First-principles data

With PET-MAD-S 1.6 (machine-learned potential), we obtain for AgNa₂BiBr₆ (R3, no. 146) a lowest optical phonon at the zone centre (negative if imaginary) of 41.45 cm⁻¹.

With SevenNet-0 (machine-learned potential), we obtain for Ba₂InPO₆ (Fm-3m, no. 225) a lowest optical phonon at the zone centre (negative if imaginary) of 123.1 cm⁻¹.

With r²SCAN+D3(BJ), we obtain for PbBrI (R-3m, no. 166) a lowest optical phonon at the zone centre (negative if imaginary) of 15.88 cm⁻¹.

Calculations on sodium thiophosphate (Pmn2₁, no. 31) (cell parameters taken from Ag₃PS₄) with DFT (PBEsol) yield a lowest optical phonon at the zone centre (negative if imaginary) of 41.13 cm⁻¹.

With DFT (PBEsol), we obtain for YScPdCu (F-43m, no. 216) a lowest optical phonon at the zone centre (negative if imaginary) of 70.89 cm⁻¹, an electron-phonon coupling constant λ of 0.623 and an electrons' mean free path at 300 K of 3.700 nm.

Calculations on Cd3SbClI2 (Pm) with DFT (r2SCAN) yield a lowest optical phonon at the zone centre (negative if imaginary) of 23.18 cm⁻¹.

Calculations on TaW5Nb2 (I4/mmm) with hybrid DFT (HSE06) yield a lowest optical phonon at the zone centre (negative if imaginary) of 147.8 cm⁻¹.

With DFT (PBEsol), we obtain for D022 TaNi₃ (I4/mmm, no. 139) ((001) in-plane biaxial strain of -1.2%) a lowest optical phonon at the zone centre (negative if imaginary) of 162.9 cm⁻¹.

Calculations on Lu₃GaC₂F₄ (Cm, no. 8) with DFT (PBEsol) yield a lowest optical phonon at the zone centre (negative if imaginary) of -106.3 cm⁻¹, a mean electronic relative permittivity of 5.327 and a long-wavelength refractive index (mean over directions) of 2.308.

With DFT (PBEsol), we obtain for CsAlTe₂ (I4/mcm, no. 140) a lowest optical phonon at the zone centre (negative if imaginary) of 43.61 cm⁻¹, a mean lattice thermal conductivity at 300 K of 1.380 W/(m K), a lattice thermal conductivity across the c axis at 300 K of 0.658 W/(m K), a lattice thermal conductivity along the c axis at 300 K of 2.825 W/(m K) and a mean lattice thermal conductivity at 300 K with a single isotope of each element of 1.390 W/(m K).

With DFT (r2SCAN), we obtain for CdLuNO (Pmma, no. 51) (cell parameters taken from MgLuNO) a lowest optical phonon at the zone centre (negative if imaginary) of 23.45 cm⁻¹.

With DFT (PBEsol), we obtain for Hg₂SeTe (I-42d, no. 122) a lowest optical phonon at the zone centre (negative if imaginary) of 18.30 cm⁻¹, a mean lattice thermal conductivity at 300 K of 1.091 W/(m K), a lattice thermal conductivity across the c axis at 300 K of 1.103 W/(m K), a lattice thermal conductivity along the c axis at 300 K of 1.066 W/(m K) and a mean lattice thermal conductivity at 300 K with a single isotope of each element of 1.092 W/(m K).

With DFT (PBEsol), we obtain for weberite-type La₃TaO₇ (Cmcm, no. 63) (uniaxial ε_[100] = +1%, ε⊥ = 0) a lowest optical phonon at the zone centre (negative if imaginary) of -38.67 cm⁻¹, a mean electronic relative permittivity of 4.910 and a long-wavelength refractive index (mean over directions) of 2.216.

With DFT (PBEsol), we obtain for Ba₂LaTaO₆ (C2/m, no. 12) (-3% (001) biaxial strain, out-of-plane dimension fixed) a lowest optical phonon at the zone centre (negative if imaginary) of 88.79 cm⁻¹, a mean electronic relative permittivity of 4.807 and a long-wavelength refractive index (mean over directions) of 2.192.

Calculations on Cd3ZnSe3Te (Cm) (+1.5% uniaxial strain along [100], other dimensions held) with MACE-MPA-0 (machine-learned potential) yield a lowest optical phonon at the zone centre (negative if imaginary) of 34.28 cm⁻¹.

Calculations on Zr₂Sn (I4/mmm, no. 139) with PET-OMat-S (machine-learned potential) yield a lowest optical phonon at the zone centre (negative if imaginary) of 150.9 cm⁻¹.

With DFT (r2SCAN), we obtain for Al₅P₂As₃ (I-4m2, no. 119) a lowest optical phonon at the zone centre (negative if imaginary) of 82.01 cm⁻¹, a mean electronic relative permittivity of 7.845 and a long-wavelength refractive index (mean over directions) of 2.801.

Calculations on B2 MnPd (Pm-3m, no. 221) ((110) in-plane biaxial strain of -2%) with DFT (r2SCAN) (remark: not the ground state) yield a lowest optical phonon at the zone centre (negative if imaginary) of 194.6 cm⁻¹.

Calculations on ZrTi₂InC (P4/mmm, no. 123) with N12 yield a lowest optical phonon at the zone centre (negative if imaginary) of 118.5 cm⁻¹.

With DFT (PBEsol), we obtain for HfTi3P2 (I4mm) a lowest optical phonon at the zone centre (negative if imaginary) of 135.0 cm⁻¹.

Calculations on Mg2SnS3 (P-3m1) with DFT (LDA) yield a lowest optical phonon at the zone centre (negative if imaginary) of 77.69 cm⁻¹.

With DFT (r2SCAN), we obtain for BeHg₃S₂Se₂ (Fmm2, no. 42) ((001) in-plane biaxial strain of -2%) a lowest optical phonon at the zone centre (negative if imaginary) of 18.68 cm⁻¹.

With hybrid DFT (HSE06), we obtain for La2PdCuAl4 (Amm2) a lowest optical phonon at the zone centre (negative if imaginary) of 80.95 cm⁻¹.

With DFT (PBEsol), we obtain for Ti₃VC₂Ga₂ (P3m1, no. 156) a lowest optical phonon at the zone centre (negative if imaginary) of 94.92 cm⁻¹, a resistivity from phonons at 300 K (in the basal plane) of 23.73 μΩ cm, a resistivity from phonons at 300 K (along c) of 51.05 μΩ cm and an electrons' mean free path at 300 K of 9.657 nm.

Calculations on 4H-SnS2 (P63mc) (+3.6% shear strain between [0001] and [1-100]) with r²SCAN+D3(BJ) yield a lowest optical phonon at the zone centre (negative if imaginary) of 23.73 cm⁻¹.

Calculations on In2Al2N3As (Cmm2) (on the lattice of Ga2Al2N3As) with DFT (PBEsol) yield a lowest optical phonon at the zone centre (negative if imaginary) of 80.35 cm⁻¹.

Calculations on CaCu (Cmcm, no. 63) with SevenNet-0 (machine-learned potential) yield a lowest optical phonon at the zone centre (negative if imaginary) of 102.3 cm⁻¹.

With PET-OMAD-S (machine-learned potential), we obtain for La₂Ru₂GeSi (P4mm, no. 99) (at a pressure of 2 GPa) a lowest optical phonon at the zone centre (negative if imaginary) of 89.47 cm⁻¹.

With DFT (r2SCAN), we obtain for KLaGeF₆ (P3, no. 143) a lowest optical phonon at the zone centre (negative if imaginary) of 40.38 cm⁻¹, a mean electronic relative permittivity of 2.526, a long-wavelength refractive index (mean over directions) of 1.589 and a birefringence (extraordinary less ordinary index) of 0.025.

Calculations on CdZnSSe (R3m, no. 160) with DFT (LDA) yield a lowest optical phonon at the zone centre (negative if imaginary) of 29.02 cm⁻¹.

With hybrid DFT (HSE06), we obtain for Cd₂HgZnSe₄ (Cm, no. 8) ((001) in-plane biaxial strain of -1.6%) a lowest optical phonon at the zone centre (negative if imaginary) of 26.87 cm⁻¹.

Calculations on Cs3AsO4 (P63) with hybrid DFT (HSE06) yield a lowest optical phonon at the zone centre (negative if imaginary) of 27.70 cm⁻¹.